First-principles data

Sr3Se2S (#164), (10-11) face, half a plane of S termination above Sr | r2SCAN+rVV10 | occupied surface-state energy referenced to the valence band top 0.29 eV | mean tensile surface stress (τ11 + τ22)/2 0.0 N/m
double perovskite barium manganese tungstate (#225), (110) face, 2 O termination above Ba2MnWO2 | r2SCAN+U | occupied surface-state energy referenced to the valence band top 0.44 eV | mean tensile surface stress (τ11 + τ22)/2 0.9 N/m
CaNb2O4 (#57), (102) face, 2 Nb termination above Ca | r²SCAN | occupied surface-state energy referenced to the valence band top 0.20 eV | unoccupied surface-state position below the conduction band edge 1.14 eV | mean tensile surface stress (τ11 + τ22)/2 0.4 N/m
double perovskite Sr2GdSbO6, (010) face, O termination above O and SrO | r²SCAN | occupied surface-state energy referenced to the valence band top 0.59 eV | unoccupied surface-state position below the conduction band edge 1.12 eV | mean tensile surface stress (τ11 + τ22)/2 0.6 N/m
Li2Ta4O11 (R-3c), (10-14) surface, ending in O (out of TaO2) over Li, TaO (out of TaO2) and O | r²SCAN | occupied surface-state energy referenced to the valence band top 0.34 eV | mean tensile surface stress (τ11 + τ22)/2 0.0 N/m
calcite-type indium borate (#167), (10-17) face, half a plane of InO2 termination above BO | r²SCAN | occupied surface-state energy referenced to the valence band top 0.84 eV | unoccupied surface-state position below the conduction band edge 0.28 eV | mean tensile surface stress (τ11 + τ22)/2 -0.1 N/m
double perovskite barium nickel tungstate, (111) face, half a plane of Ni termination above BaO3 | r2SCAN+U | occupied surface-state energy referenced to the valence band top 0.28 eV | unoccupied surface-state position below the conduction band edge 0.97 eV | mean tensile surface stress (τ11 + τ22)/2 -0.8 N/m
(NH4)3Ga2(PO4)3 (C2/c), (110) surface, ending in HO over HO and N2H2P | r²SCAN | occupied surface-state energy referenced to the valence band top 0.13 eV | mean tensile surface stress (τ11 + τ22)/2 0.8 N/m
spinel zinc gallate (#227), (111) face, half a plane of Ga termination above Zn | r²SCAN | occupied surface-state energy referenced to the valence band top 0.71 eV | unoccupied surface-state position below the conduction band edge 2.18 eV | mean tensile surface stress (τ11 + τ22)/2 -2.6 N/m
C2H4LiO5P (#14), (001) face, H termination above H (out of HO), O (out of HO), H, C, half a plane of O, P, half a plane of O, C, H (out of HO), O (out of HO), LiO and H | r2SCAN+rVV10 | occupied surface-state energy referenced to the valence band top 0.13 eV | unoccupied surface-state position below the conduction band edge 0.11 eV | mean tensile surface stress (τ11 + τ22)/2 0.1 N/m
InAsO4·H2O (#2), (1-10) face, H (out of H2O) termination above OH (out of H2O) and O | r²SCAN | occupied surface-state energy referenced to the valence band top 0.41 eV | mean tensile surface stress (τ11 + τ22)/2 1.0 N/m
C2H7N4NaO2 (#62), (110) face, 2 H (out of H4N4) termination above H, HO (out of NaCHO2), C (out of CHN2), half a plane of H, HN2 (out of CHN2), NaCO (out of NaCHO2), H2N4 (out of H4N4) and H | r2SCAN+rVV10 | occupied surface-state energy referenced to the valence band top 0.20 eV | mean tensile surface stress (τ11 + τ22)/2 0.1 N/m
BaCa2(CO3)2F2 (#63), (110) face, O termination above C | r²SCAN | occupied surface-state energy referenced to the valence band top 0.10 eV | mean tensile surface stress (τ11 + τ22)/2 0.4 N/m
SrMnF4 (#88), (112) face, F termination above 2 F | r2SCAN+U | occupied surface-state energy referenced to the valence band top 0.39 eV | mean tensile surface stress (τ11 + τ22)/2 1.1 N/m
Ga(SO4)F (#2), (011) face, O termination above S | r²SCAN | occupied surface-state energy referenced to the valence band top 1.09 eV | mean tensile surface stress (τ11 + τ22)/2 1.1 N/m
Ca3ZnO4 (#123), (111) face, CaO termination above CaO and ZnO and, on the other side, CaO termination above ZnO | r²SCAN | occupied surface-state energy referenced to the valence band top 0.40 eV | isotropic part of the mean tensile surface stress 0.2 N/m